Calculated properties

Within DFT-r2SCAN, Zr4NbNi5Sn5 [R3m] is found to have a L* value of 76, an a* of 1, a CIE b* of 1 and a chroma (C*ab) of 1.
Mg3Pd2Ga4 [C2/m] was studied in DFT-r2SCAN, where its L* value equals 84, its a* equals 0.00, its CIE b* equals -2 and its chroma (C*ab) equals 2.
Ta2Mo [I4/mmm] was studied in DFT-r2SCAN, where its L* value equals 78, its a* equals 1, its CIE b* equals 1 and its chroma (C*ab) equals 2.
Within DFT-r2SCAN, Sr2TiIrO6 [Fm-3m] is found to have a L* value of 58, an a* of -10, a CIE b* of -1 and a chroma (C*ab) of 10.
Y3Cu4Sn4 [Immm] was studied in DFT-r2SCAN, where its L* value equals 75, its a* equals -2, its CIE b* equals -1 and its chroma (C*ab) equals 2.
Ti2ZnGe3 [Amm2] was studied in DFT-r2SCAN, where its L* value equals 78, its a* equals -1, its CIE b* equals 3 and its chroma (C*ab) equals 3.
SrCo2P4 [I4/mmm] was studied in DFT-r2SCAN, where its L* value equals 71, its a* equals 1, its CIE b* equals -4 and its chroma (C*ab) equals 4.
Within DFT-r2SCAN, La2Rh3InGe4 [P-4m2] is found to have a L* value of 72, an a* of -1, a CIE b* of 0.00 and a chroma (C*ab) of 1.
Within r2SCAN+rVV10, BaSrCuTe3 [Cmcm] is found to have a L* value of 48, an a* of -4, a CIE b* of -12 and a chroma (C*ab) of 13.
MgRuGa2 [Cmcm] was studied in DFT-r2SCAN, where its L* value equals 77, its a* equals 2, its CIE b* equals 9 and its chroma (C*ab) equals 9.
ZrRhPt6 [P4/mmm] was studied in DFT-r2SCAN, where its L* value equals 84, its a* equals -1, its CIE b* equals 1 and its chroma (C*ab) equals 1.
MgTi2W [P4/mmm] was studied in DFT-r2SCAN, where its L* value equals 78, its a* equals 0.00, its CIE b* equals 4 and its chroma (C*ab) equals 4.